AlInSe<sub>2</sub>(11-20) slab in R3m, thickness t = 9.3 Å | r2SCAN-L | ionization energy: 4.90 eV
RbMgIrCl6 in P312 | HSE06 (remark: doubtful) | hole conductivity effective mass (directional harmonic mean): 3.459 m_0
Sn<sub>6</sub>PtSr<sub>2</sub>(10-10) slab in P-3m1, thickness t = 11.6 Å | LDA | WF: 3.44 eV
NiSe<sub>2</sub>V<sub>2</sub>O<sub>10</sub> in P-1, neutral vanadium vacancy (Vac<sub>V</sub>), 30-site supercell | r2SCAN+rVV10 | net μ<sub>spin</sub> per cell: 3 μB | maximum atom-resolved spin moment: 1.146 μB
Hf<sub>6</sub>GeAs<sub>2</sub> in P31m | PBEsol | electronic density of states near the Fermi level (within about 0.4 eV): 0.452 states/eV per atom
MgLa2Ni3Sb4 in P-4m2, neutral Mg-on-Sb antisite (site 3 of 3), 30-atom cell, from the pure elements | PBEsol | energy of formation: 2.09 eV
SnInPd<sub>2</sub>Sr, thin (100)-oriented layer, around 9 Å in thickness, indices relative to the ordered structure's axes, outermost Sn exchanged for Pb | HSE06 | theoretical energy gap: 0.00 eV
L12 Ni<sub>3</sub>Ge, substitutional gold on the nickel site (Au<sub>Ni</sub>), x_Au = 4.17% | MS-PBEl | electronic density of states near the Fermi level (within about 0.4 eV): 0.603 states/eV per atom
Nb<sub>3</sub>Te<sub>4</sub> in P6<sub>3</sub>/m, substitutional manganese on the niobium site (Mn<sub>Nb</sub>), 1/18 substitution | HSE06 (remark: doubtful: it includes the strain energy of another functional's geometry) | ΔE<sub>sub</sub>: 0.71 eV
Sc2SbSe in Pnma, (100) surface, 13.5 Å film | HSE06 (remark: doubtful: it includes the strain energy of another functional's geometry) | surface energy per unit area: 1.20 J m⁻²
Cu<sub>2</sub>Ca<sub>3</sub>O<sub>5</sub>(010) slab in Immm, thickness t = 5.7 Å | PBEsol | ionization energy: 3.81 eV
Sn<sub>2</sub>Sr<sub>3</sub>BaTe<sub>6</sub> in P1 | PET-MAD-S 1.6 (machine-learned potential) | E<sub>form</sub>: -1.45 eV/atom
Zr2Sn3S3Se7 in Cm, sheet, 1 layer | r2SCAN+D3(BJ) (remark: doubtful) | conduction band minimum below the vacuum level: 5.88 eV
AuPd<sub>2</sub>Ca<sub>3</sub> in Cmmm | PBEsol | E<sub>form</sub>: -0.67 eV/atom
Ga12Te3Se3S4 in P2/m | PBEsol | mean Se–neighbor distance (6 nearest neighbors): 2.755 Å | mean Te–neighbor distance (6 nearest neighbors): 2.814 Å
Ni<sub>4</sub>Co<sub>5</sub> in I4/mmm, substitutional gold on the cobalt site (Au<sub>Co</sub>) (next to 8 Co and 4 Ni), 1/15 substitution | PBEsol+DMFT | largest paramagnetic-state d-shell local moment at long times: 1.071 μB | largest equal-time local magnetic moment of any d shell: 1.695 μB
RhZrMg(100) slab in P4/nmm, thickness t = 13.0 Å | r2SCAN+D3(BJ)-ATM | surface energy per unit area: 2.09 J m⁻²
Al<sub>2</sub>GaIn<sub>3</sub>P<sub>6</sub> in Pm, neutral phosphorus vacancy (V<sub>P</sub>) (site 6 of 6), 24-site supercell | HSEsol (remark: doubtful) | net μ<sub>spin</sub> per cell: 0.500 μB | maximum atom-resolved spin moment: 0.053 μB
Pd<sub>2</sub>FeO<sub>6</sub> in P-31m, 2D sheet, layer count 1 | rVV10 (remark: doubtful) | WF: 7.11 eV
ZnYMgCa(110) slab in P4mm, thickness t = 5.0 Å | r2SCAN+SOC | electronic density of states near the Fermi level (within about 0.2 eV): 0.630 states/eV per atom
Cu<sub>3</sub>Ag<sub>5</sub> in Pmm2, substitutional manganese on the copper site (Mn<sub>Cu</sub>) (site 2 of 2), 1/12 substitution | r2SCAN | ΔE<sub>sub</sub>: -0.04 eV
ZnCu<sub>4</sub>La<sub>5</sub>(101) slab in P4/mmm, thickness t = 10.6 Å | PET-OMat-S (machine-learned potential) | surface energy per unit area: 0.84 J m⁻²
Al<sub>13</sub>Mn<sub>4</sub>Si<sub>4</sub> in I-4m2, substitutional copper on the manganese site (Cu<sub>Mn</sub>), 1/8 substitution | r2SCAN (remark: doubtful: the cells may be in different spin or electronic states, so their differences needn't come from the stated change) | net μ<sub>spin</sub> per cell: 6.603 μB | maximum atom-resolved spin moment: 1.676 μB
PtCo<sub>2</sub>, thin (001)-oriented layer, thickness ≈ 11 Å, Ni substituted for the outermost Co | PBEsol | average nearest-neighbor distance: 2.494 Å | vertical height h between the lowest and highest atoms: 9.005 Å | d<sub>NN</sub> between a substituted site and the rest of the film: 2.451 Å
Sc4InSnC2 in P-6m2, Ta substituting for Sc (site 1 of 2), 1 in 16 | mBEEF | electronic density of states near the Fermi level (within about 0.4 eV): 0.381 states/eV per atom
Nb2PtAl3 in P63/mmc, (10-10) surface, 13.5 Å film | HSE06 | theoretical energy gap: 0.00 eV
Al<sub>2</sub>Nb<sub>2</sub>Hf in P4/mbm, substitutional silicon on the aluminum site (Si<sub>Al</sub>), 1/12 substitution | r2SCAN+rVV10 | electronic density of states near the Fermi level (within about 0.4 eV): 0.569 states/eV per atom
CuInSiTe4 in I-4, Co substituting for Cu, 1 in 5 | PBEsol | net μ<sub>spin</sub> per cell: 2 μB | maximum atom-resolved spin moment: 1.493 μB
α-CuP<sub>2</sub>O<sub>4</sub>H<sub>4</sub> | PBEsol+U+SOC | maximum atom-resolved spin moment: 0.711 μB | maximum magnitude of the site-projected orbital moment: 0.119 μB
IrLaSbO in P4/nmm | r2SCAN+SOC | electronic density of states near the Fermi level (within about 0.4 eV): 0.340 states/eV per atom
CoLa<sub>4</sub>Te<sub>2</sub>(100) slab in I4/mmm, thickness t = 12.1 Å | vdW-DF3-opt1 | WF: 2.85 eV
CoFe<sub>2</sub>(001) slab in Fmmm, thickness t = 17.8 Å | PBEsol | WF: 4.92 eV